First-principles data

formula; space group; case; functional; remark; result
monoclinic ZrO2; P21/c; Mg on Zr's site next to interstitial H, charge 0, spin 1/2, about C1 symmetry, nucleus: O with 1 Mg at 2.12 Å and 3 Zr at 2.15 to 2.26 Å, 2.61 Å from the atom with the most spin; PBEsol on HSE06 geometries; "this charge is never the stable one; the sign means little, as η is near 1"; nuclear quadrupole coupling constant of ¹⁷O -0.93 MHz
tetragonal SrTiO3; I4/mcm; Tc on Ti's site, charge -1, spin 1, about C2h symmetry, nucleus: O with 2 Ti at 1.92 to 1.98 Å and 3 Sr at 2.74 to 2.78 Å, 4.39 Å from the atom with the most spin, mean of 4 alike; r²SCAN on HSE06 geometries; some of the distortion may be the host's own; "nuclear quadrupole coupling constant of ¹⁷O -0.85 MHz; Voronoi atomic spin population ρ 0.001 electrons"